DFT results

According to r2SCAN+rVV10, GaHf2GeTe2 (P63/mmc) has a bulk modulus of 61 GPa.

At the r2SCAN meta-GGA level, YZr15O12N13 (R3) shows a bulk modulus of 198 GPa.

At the r2SCAN+rVV10 level, Li2Sn3O7 (C2) shows a bulk modulus of 129 GPa.

At the r2SCAN+U level, KLiMnAs2O6 (P21) shows a bulk modulus of 36 GPa.

At the r2SCAN meta-GGA level, ScInS2 (R-3m) shows a bulk modulus of 53 GPa.

At the r2SCAN+rVV10 level, Ba3Sb2O (Pbam) shows a bulk modulus of 35 GPa.

At the r2SCAN+U level, WTeO6 (R-3) shows a bulk modulus of 82 GPa.

According to r2SCAN meta-GGA, BaPa2O6 (C2/m) has a bulk modulus of 156 GPa.

At the r2SCAN+U+rVV10 level, CuS4O13 (P21/c) shows a bulk modulus of 20 GPa.

According to r2SCAN meta-GGA, LuNiAg (Cmcm) has a bulk modulus of 97 GPa.

At the r2SCAN meta-GGA level, Hf12PbGe5C6 (P-62m) shows a bulk modulus of 160 GPa.

According to r2SCAN meta-GGA, Ni3GaSn2 (P6/mmm) has a bulk modulus of 131 GPa.